IrO2 [P42/mnm, No. 136], interstitial N, kick-out configuration with N on the O site, in equilibrium with 1 bar NH3 and 1 bar H2, provided no compound precipitates | r2SCAN (remark: not checked against measurements) | common logarithm of the equilibrium N-to-host atom ratio in solid solution at 100 °C: -63.0 | common logarithm of the equilibrium N-to-host atom ratio in solid solution at 400 °C: -34.4 | common logarithm of the equilibrium N-to-host atom ratio in solid solution at 800 °C: -21.0
As diffusion in Rh (bulk) | RPBE (remark: the same calculation in r2SCAN missed its lab check) | As–V pair migration energy (Rh sites): 1.21 eV
gas-phase dissociative ionization Pt(OH)(hfac) + e⁻ → Pt(OH) + hfac⁺ (rearranged) + 2 e⁻, hfac: hexafluoroacetylacetonato | ωB97M-V//ωB97X-D3(BJ) (remark: not checked against measurements) | reaction threshold energy from thermochemistry at 0 K: 13.51 eV
amorphous In-Zn mixed oxide with a molar In-to-Zn ratio of 1:2, Zn atom (neighbours O at 1.94, 1.95 and 1.96 Å; H at 1.78 Å; nearest metal Zn at 3.12 Å; 1.78 Å from the defect) at an O vacancy with two H 4.1 and 4.2 Å away (charge 0; as two H on metals; the missing O was bonded to 4 In; the metals nearest to the vacant site are In at 2.3 Å, In at 2.6 Å, In at 2.6 Å, In at 2.8 Å and Zn at 3.0 Å) | r2SCAN (remark: not checked against measurements; a learned potential made the glass; with the core hole its sign may differ) | Zn 1s XPS binding energy shift (initial-state approximation) referenced to the mean of all Zn sites in the defect-free film: 0.41 eV | change in the atom's initial-state Zn 1s binding energy on introducing the defect: -0.34 eV
monoclinic ZrO2 [P21/c], C on O's site next to C on O's site, charge -1, spin 1/2, on the O site with 4 Zr at a mean 2.21 Å and the O site with 3 Zr at a mean 2.09 Å, about C1 symmetry, nucleus: Zr with 6 O at 2.11 to 2.21 Å and 1 C at 2.41 Å, 2.95 Å from the atom with the most spin | r²SCAN on HSE06 geometries (remark: hardly checked against measurements for such a metal; this charge is never the stable one; much of the isotropic part may be the PAW potential's error; the isotropic part is numerically unsure by about 3 MHz; the orbital term is left out, and may be large; the isotropic part lacks core polarization; in a test radical the isotropic part was over 25% off the all-electron value) | ⁹¹Zr isotropic hyperfine coupling constant: -32.9 MHz
a-InGaZnO (In:Ga:Zn = 1:4:1), Ga atom (bonded to 5 O; 3.42 Å from the defect) at interstitial H (charge -1; as H on metal; nearest metals In at 1.8 Å, In at 3.0 Å, Ga at 3.1 Å, Ga at 3.2 Å and Ga at 3.2 Å) | HSE06 on r²SCAN geometries (remark: such values missed their lab check; a learned potential made the glass; usually not the lowest form at this charge; includes a lasting rearrangement of the glass) | nuclear quadrupole coupling constant C_Q of ⁷¹Ga: 11.1 MHz
amorphous Ga-Zn mixed oxide with a molar Ga-to-Zn ratio of 1:5, Zn atom (bonded to 4 O at 1.92 to 2.07 Å) (the lower in coupling of 2 such), defect-free quenched configuration #5 | r2SCAN (remark: such values missed their lab check; a learned potential made the glass) | C_Q(⁶⁷Zn): 17.0 MHz | electric field gradient asymmetry parameter: 0.25
substitutional Y on the Ta site in amorphous Ta40W35Si25, mean value over the sites sampled | RPBE on r²SCAN geometries (remark: not checked against measurements; a learned potential made the glass; only 1 site gave a value; sites were chosen for an easy hop of the host's atom) | attractive interaction energy with a neighbouring Ta vacancy (negative if repulsive): 1.00 eV | Em (hop into adjacent Ta vacancy): 0.23 eV | relative activation energy for vacancy hopping vs Ta (barrier difference less binding): -2.02 eV
oxygen-vacancy–hydrogen complex near the interface of m-HfO2(001) grown on a-SiO2, located in the monoclinic-phase HfO2, 0.8 Å off interface #2 | r2SCAN (remark: one site in one model; the passivant doesn't stay bonded at the defect; its depth differs with its charge; this method missed its lab check) | O-H bond length, charge state +3: 0.971 Å | harmonic O-H stretch wavenumber, charge state +3: 3661 cm-1 | anharmonic O–H stretching frequency, charge state +3: 3465 cm-1 | harmonic ν̃(O–D) for defect charge +3: 2666 cm-1 | anharmonically corrected O-D stretch wavenumber for charge state +3: 2561 cm-1
a single Ni adatom on W(110) under 3% of biaxial compression | transition-state theory on r²SCAN+rVV10 (remark: not checked against measurements) | hopping rate per path in the easiest direction at 25 °C: 2700 s⁻¹ | hopping rate per path in the easiest direction at 100 °C: 150000 s⁻¹ | hopping rate per path in the easiest direction at 250 °C: 1.5e+07 s⁻¹ | hopping rate per path in the easiest direction at 400 °C: 2e+08 s⁻¹
Ni2Al3 [P-3m1, No. 164], vacancy-assisted Fe migration, substitutional on the Al site, paired with V_Al | r2SCAN | Bader atomic charge of iron in the transition-state configuration: 0.53 e | local magnetic moment on Fe in the transition state: 3.38 μB | transition-state relaxation volume: -2.9 Å^3 | minimum Fe-Ni distance at the transition state: 2.29 Å
amorphous In-Zn mixed oxide with a molar In-to-Zn ratio of 2:1, O atom (neighbours In at 2.02 Å (which has 4 O), In at 2.08 Å (5 O), In at 2.32 Å (6 O), In at 2.44 Å (6 O); 2.48 Å from the defect) at an O vacancy (charge +2; the missing O was bonded to 3 In; nearest metals In at 2.3 Å, In at 2.3 Å, In at 2.4 Å, Zn at 3.1 Å and In at 3.6 Å), 1 eV broadening applied, energy calibrant: measured ZnO peak | r²SCAN with a full core hole (remark: not checked against measurements; a learned potential made the glass) | σ_peak (O K-edge absorption, 1st of 2 peaks): 1.02 Mb | cross section at the 2nd of 2 maxima in the O K-edge NEXAFS: 0.74 Mb
clean AlN(10-10), reaction N2H4(g) → N2H3* + H* (dissociative adsorption; N2H3 goes to the Al atom and H to the N atom) at two top atoms that face each other across a trough (bare Al and bare N), 1.23 nm² cell | HSE06-D3(BJ)//r²SCAN+rVV10 (remark: r2SCAN+rVV10 missed its lab check on barriers) | activation energy from the adsorbed state: 0.09 eV | E(TS) − E(separated reactants): -2.61 eV | Ea,rev: 0.71 eV
the gas-phase ligand exchange Ru(CH2CHCH2)2(cod) + SiH2Cl2 → Ru(CH2CHCH2)(cod)Cl + SiH2ClCH2CHCH2, cod: 1,5-cyclooctadiene | PW6B95-D3(BJ)//ωB97X-D3(BJ) (remark: not checked against measurements; part of the path wasn't followed, so the barrier may be higher) | activation enthalpy at 298 K relative to the separated reactants on the singlet surface: 126.9 kJ/mol
GeSe in non-crystalline form, reaction Ge-Ge + HCl → Ge-Cl + H-Ge of one molecule with one Ge-Ge bond, single Ge–Ge bond (2.58 Å) chosen for a low TS energy, attacked Ge with 3 Se and 1 Ge neighbours, leaving Ge with 1 Se and 2 Ge neighbours at angles of 93° and 97° to the bond | PBE0-D3(BJ) on r²SCAN+rVV10 geometries (remark: not checked against measurements; a learned potential made the glass) | ΔE(free molecule + empty glass → pre-reaction complex): 0.29 eV
α-cristobalite SiO2(101) surface with 4.9 single silanol groups per nm², band of the Si-O stretch of OH bonded to Hf and Si (one mode per cell) at the reacting site after the step Hf-O-H* + Ti(OMe)4 → Hf-O-Ti(OMe)3* + MeOH (earlier: HfCl4 binds at O-H and loses Cl as HCl, then H2O replaces the grafted group's Cl with OH, releasing HCl (three times)), cell area 1.6 nm² | PBEsol (remark: not checked against measurements; the product may have lower forms) | absolute IR intensity A per cell (E-field perpendicular to the surface): 43 km/mol